Computed values

Formula; Space group; Method; Result
Ag2Au2Zn; #36; r2SCAN; "unscreened intraband plasma energy 6.57 eV; minimum Drude plasma frequency over polarization directions 6.01 eV; quasi-static Q_LSPR (−ε1/ε2) at 633 nm 2.0; solar energy absorption of an opaque layer 20 %; T_vis of a 10 nm film 36 %; hyperbolic bandwidth 0.00 eV"
Ni8P; #139; r2SCAN; "unscreened intraband plasma energy 4.70 eV; minimum Drude plasma frequency over polarization directions 4.62 eV; energy of the lowest plasmon mode 14.77 eV; quasi-static Q_LSPR (−ε1/ε2) at 633 nm 0.59; solar energy absorption of an opaque layer 30 %; T_vis of a 10 nm film 20 %"
TiNi2P2; P-3m1; r2SCAN; "unscreened intraband plasma energy 4.05 eV; minimum Drude plasma frequency over polarization directions 3.87 eV; energy of the lowest plasmon mode 8.87 eV; solar energy absorption of an opaque layer 44 %; T_vis of a 10 nm film 24 %; hyperbolic bandwidth 0.00 eV"
Ga3Sn; #63; r2SCAN; "unscreened intraband plasma energy 10.05 eV; minimum Drude plasma frequency over polarization directions 9.31 eV; energy of the lowest plasmon mode 13.59 eV; quasi-static Q_LSPR (−ε1/ε2) at 633 nm 1.7; solar energy absorption of an opaque layer 11 %; T_vis of a 10 nm film 10 %"
Pt3Sr3Zn8; #71; r2SCAN; "unscreened intraband plasma energy 4.44 eV; minimum Drude plasma frequency over polarization directions 3.56 eV; energy of the lowest plasmon mode 10.81 eV; quasi-static Q_LSPR (−ε1/ε2) at 633 nm 0.51; solar energy absorption of an opaque layer 36 %; T_vis of a 10 nm film 34 %"
N2NbZr; #57; r2SCAN; "unscreened intraband plasma energy 3.84 eV; minimum Drude plasma frequency over polarization directions 1.93 eV; energy of the lowest plasmon mode 1.79 eV; photon-energy span of the clear window above the plasmon 0.00 eV; solar energy absorption of an opaque layer 52 %; T_vis of a 10 nm film 35 %"
CGaMn2; #166; r2SCAN; "unscreened intraband plasma energy 2.53 eV; minimum Drude plasma frequency over polarization directions 1.93 eV; energy of the lowest plasmon mode 13.18 eV; solar energy absorption of an opaque layer 44 %; T_vis of a 10 nm film 16 %; hyperbolic bandwidth 0.00 eV"
CSnTiZr; #164; r2SCAN; "unscreened intraband plasma energy 4.12 eV; minimum Drude plasma frequency over polarization directions 2.35 eV; energy of the lowest plasmon mode 16.15 eV; solar energy absorption of an opaque layer 47 %; T_vis of a 10 nm film 24 %; hyperbolic bandwidth 0.00 eV"
CaMnCuAs2; I-4m2; r2SCAN; "unscreened intraband plasma energy 3.52 eV; energy of the lowest plasmon mode 15.48 eV; solar energy absorption of an opaque layer 59 %; T_vis of a 10 nm film 46 %; hyperbolic bandwidth 0.00 eV; average interband ε₂ between 800 and 2500 nm 14"
Al8Ir4Sc3; #225; r2SCAN; "unscreened intraband plasma energy 2.22 eV; energy of the lowest plasmon mode 18.38 eV; solar energy absorption of an opaque layer 48 %; T_vis of a 10 nm film 33 %; average interband ε₂ between 800 and 2500 nm 33"
FeMn; #59; r2SCAN; "unscreened intraband plasma energy 3.70 eV; minimum Drude plasma frequency over polarization directions 1.74 eV; energy of the lowest plasmon mode 15.24 eV; quasi-static Q_LSPR (−ε1/ε2) at 633 nm 0.03; solar energy absorption of an opaque layer 42 %; T_vis of a 10 nm film 18 %"
Al2Ni4Sc3; #12; r2SCAN; "unscreened intraband plasma energy 3.74 eV; minimum Drude plasma frequency over polarization directions 2.69 eV; energy of the lowest plasmon mode 14.24 eV; quasi-static Q_LSPR (−ε1/ε2) at 633 nm 0.07; solar energy absorption of an opaque layer 41 %; T_vis of a 10 nm film 27 %"